Calculated properties

RPA@PBEsol//r2SCAN+rVV10 run on SiMe3(NMe2) adsorbed on bare monoclinic ZrO2(-111), coverage 0.75 per nm², intact (remark: not checked against measurements) finished: adsorption energy (negative if bound) = -1.13 eV